1. HfF4 (100), reaction HfBr3* + F* + HBr(g) → HfBr4* + HF(g) at a top Hf atom (originally bonded to 6 F), surface area of 1.52 nm² per cell: r²SCAN+rVV10 (remark: not checked against measurements; a state may be metastable) reaction energy for uptake of the ligand 1.14 eV
2. pristine amorphous Al2O3 surface, reaction Al* + CH3COOH(g) → Al(CH3COO)* + H* (on O) at a top Al atom (originally bonded to 3 O), surface area of 1.11 nm² per cell: RPBE//r²SCAN+rVV10 (remark: not checked against measurements; one patch of a glass that a learned potential made) reaction energy for uptake of the ligand -1.78 eV
3. fluorinated monoclinic HfO2(-111), with 18.3 F per nm², reaction Hf* + TMEDA(g) → Hf(TMEDA)* (TMEDA = tetramethylethylenediamine) at a top Hf atom (originally bonded to already come out onto the surface, 6.3 Å from its site, and has 6 F), in a rebuilt form of the surface, 1.31 nm² cell: RPBE//r²SCAN+rVV10 (remark: not checked against measurements; the surface has many rebuilt forms, and lower ones may exist; the surface is metastable, as it has a lower form) reaction energy for uptake of the ligand -0.34 eV
4. amorphous-phase AlF3, reaction AlCl2* + F* + HCl(g) → AlCl3* + HF(g) at a top Al atom (originally bonded to 5 F), surface area of 1.39 nm² per cell: ωB97M-V//r²SCAN+rVV10 (remark: not checked against measurements; a state may be metastable; one site of one small amorphous model) reaction energy for uptake of the ligand 0.86 eV